Computed values

When tricarbonyl(trimethylenemethane)ruthenium adsorbed on TiN(111), with a full layer of O in the places of the next N, and H on one O in three (0.93 nm² cell) is calculated with r²SCAN+rVV10 (remark: not checked against measurements), the E_ads of the molecule (negative = bound) is -0.73 eV.
When an N atom (in C6H18HfN3; bonded to 2 C and Hf; one of 2 alike) of reacted Hf(NMe2)4 (split into C6H18HfN3 (on Mo and O) and C2H6N (on Mo)) on O-covered Mo(110) (0.50 ML, threefold sites, 2×1) (adsorbate coverage of 0.89 per nm²) is calculated with r²SCAN ΔSCF on r²SCAN+rVV10 geometries (remark: its lab check passed, but had no case like this; other products may be lower; the hole is probably overscreened in this small cell), the N 1s core-electron binding energy (CEBE) from EF on a scale anchored to one measured line is 397.93 eV.